DFT results

We ran r²SCAN on Au9MnHf2 in No. 123 and found that its volume is 18 Å³/atom.